compound  symmetry  method  result
tetragonal Co$_9$VTa$_2$  P4/mmm  r2SCAN  interband ε$_2$ at 0.5 eV 27; interband ε$_2$ at 0.75 eV 26; interband ε$_2$ at 1 eV 25; interband ε$_2$ at 1.25 eV 35; interband ε$_2$ at 1.5 eV 44; interband ε$_2$ at 2 eV 46
hexagonal Zn$_7$V$_3$O$_{19}$SH$_3$  P6$_3$mc  r2SCAN  stiffness coefficient c$_{11}$ 155 GPa; stiffness coefficient c$_{12}$ 86.9 GPa; stiffness coefficient c$_{13}$ 68.7 GPa; stiffness coefficient c$_{33}$ 163 GPa; stiffness coefficient c$_{44}$ 24.1 GPa
Ag3Zn2Al3  P-1  r2SCAN  plasma frequency 6.92 eV; root-mean-square Fermi velocity 10.4 ×10⁵ m/s; ρ·λ 11.4 ×10⁻¹⁶ Ω m²; minimum unscreened plasma frequency 6.22 eV; maximum plasma frequency 7.41 eV; figure of merit ρλ along the optimal transport axis 10.0 ×10⁻¹⁶ Ω m²
tetragonal SnAl$_2$Mg$_5$  I4/mcm  r2SCAN  real permittivity ε′ at 633 nm -21; ε″(633 nm) 24